We ran r²SCAN on r²SCAN+rVV10 geometries on an F atom (bonded to C) of intact adsorbed CF2 on clean Ru(0001) surface (adsorbed at a surface density of 0.99 × 10¹⁴ per cm²) and found that its Q_Bader of F (ground state) is -0.67 e, its Bader atomic charge q(F) in the core-hole final state, hole charge counted is 0.01 e and its Bader electrons gained by the adsorbate upon core-hole creation (overestimates the charge transfer) is 0.68.
We ran r²SCAN on r²SCAN+rVV10 geometries on an F atom (in F5W; bonded to W, and to Si of the surface) of reacted WF6 (split into F5W (on Si) and F (on Si)) on clean NiSi(010) slab (Miller indices referred to the Pnma cell with b shortest) (adsorbed at a surface density of 0.89 × 10¹⁴ per cm²) (remark: the thin slab distorts; the surface is metastable, as it has a lower form; other products may be lower) and found that its Q_Bader of F (ground state) is -0.84 e, its Bader atomic charge q(F) in the core-hole final state, hole charge counted is -0.10 e and its Bader electrons gained by the adsorbate upon core-hole creation (overestimates the charge transfer) is 0.53.
We ran r²SCAN on r²SCAN+rVV10 geometries on an F atom (bonded to 2 W of the surface; one of 2 alike) of reacted F2 (split into 2 × F (on W)) on clean W(110) surface (adsorbed at a surface density of 0.88 × 10¹⁴ per cm²) (remark: other products may be lower) and found that its Q_Bader of F (ground state) is -0.72 e, its Bader atomic charge q(F) in the core-hole final state, hole charge counted is -0.06 e and its Bader electrons gained by the adsorbate upon core-hole creation (overestimates the charge transfer) is 0.36.
We ran r²SCAN on r²SCAN+rVV10 geometries on an F atom (bonded to Hf; one of 2 alike) of intact adsorbed HfF4 on hydroxylated monoclinic HfO₂(1̄11) surface (2.3 terminal OH/nm², 2.3 bridging OH/nm²) (adsorbed at a surface density of 0.76 × 10¹⁴ per cm²) and found that its Q_Bader of F (ground state) is -0.69 e, its Bader atomic charge q(F) in the core-hole final state, hole charge counted is 0.05 e, its Bader electrons gained by the adsorbate upon core-hole creation (overestimates the charge transfer) is 0.20 and its highest minus lowest initial-state F 1s core-level shift (CLS) among like atoms is 0.25 eV.
When an F atom (in HF, which has no bond to the surface; bonded to H; donating an H bond to F) of reacted XeF2 (split into Xe (with no bond to the surface), F (on Si) and HF (with H from the slab, with no bond to the surface)) on hydrogen-passivated Si(111) surface with one H per outermost Si atom (adsorbed at a surface density of 0.87 × 10¹⁴ per cm²) is calculated with r²SCAN on r²SCAN+rVV10 geometries (remark: other products may be lower), the Q_Bader of F (ground state) is -0.82 e, the Bader atomic charge q(F) in the core-hole final state, hole charge counted is -0.02 e and the Bader electrons gained by the adsorbate upon core-hole creation (overestimates the charge transfer) is 0.09.
We ran r²SCAN on r²SCAN+rVV10 geometries on an F atom (bonded to B; one of 2 alike) of intact adsorbed BF3 on non-crystalline InGaZnO₄ carrying 6.9 OH per nm² of surface (adsorbed at a surface density of 0.86 × 10¹⁴ per cm²) (remark: one small patch, and a learned potential made the glass; the surface is metastable, as it has a lower form; partly dissociated, with a bond stretched by over 18%; a bond of the surface opens) and found that its Q_Bader of F (ground state) is -0.84 e, its Bader atomic charge q(F) in the core-hole final state, hole charge counted is -0.01 e, its Bader electrons gained by the adsorbate upon core-hole creation (overestimates the charge transfer) is 0.14 and its highest minus lowest initial-state F 1s core-level shift (CLS) among like atoms is 0.32 eV.
We ran r²SCAN on r²SCAN+rVV10 geometries on an F atom (bonded to Si; F-Si 1.59 Å; one of 2 alike) of intact adsorbed SiF4 on (0001) face of beta-Si₃N₄ bearing 6.0 NH₂ and 6.0 NH species per square nanometre (adsorbed at a surface density of 0.67 × 10¹⁴ per cm²) and found that its Q_Bader of F (ground state) is -0.84 e, its Bader atomic charge q(F) in the core-hole final state, hole charge counted is 0.01 e, its Bader electrons gained by the adsorbate upon core-hole creation (overestimates the charge transfer) is 0.11 and its highest minus lowest initial-state F 1s core-level shift (CLS) among like atoms is 0.06 eV.
When F migration by the interstitial mechanism in TiN (space group Fm-3m) (at the highest saddle for diffusion in three dimensions, F next to 4 Ti and 2 N, host N displaced off the lattice sites) is calculated with DFT-r2SCAN, the partial charge on fluorine from Bader analysis is -0.78 e and the F Bader volume is 7.6 Å³.
We ran DFT-r2SCAN on a F–F defect pair (F_O–Fᵢ) in bixbyite In₂O₃ (charge 0, atom: F with 3 In at 2.16 to 2.37 Å, 1 F at 2.38 Å and 4 O at 2.45 to 2.70 Å, part of the defect) and found that its QTAIM atomic charge of F in the ground state is -0.80 e.
When an F atom (bonded to Al of the surface) of reacted MoF6 (split into F5MoO (with O from the slab, with no bond to the surface) and F (on Al)) on amorphous Al2O3 with 7.2 OH per nm² (coverage 0.90 per nm²) is calculated with r²SCAN on r²SCAN+rVV10 geometries (remark: one small patch, and a learned potential made the glass; the surface is metastable, as it has a lower form; includes a rearrangement of the slab; other products may be lower), the Q_Bader of F (ground state) is -0.86 e, the Bader atomic charge q(F) in the core-hole final state, hole charge counted is 0.00 e and the Bader electrons gained by the adsorbate upon core-hole creation (overestimates the charge transfer) is 0.12.
We ran DFT-r2SCAN on an As–F defect pair (As_Si–F_O) in low quartz (SiO₂) (charge -2, atom: F with 1 Si at 1.74 Å, part of the defect) and found that its QTAIM atomic charge of F in the ground state is -0.88 e.
When a F–vacancy defect pair (F_O–V_Mg) in periclase (MgO) (charge -1, atom: F with 5 Mg at 2.06 to 2.18 Å, part of the defect) is calculated with DFT-r2SCAN, the QTAIM atomic charge of F in the ground state is -0.92 e.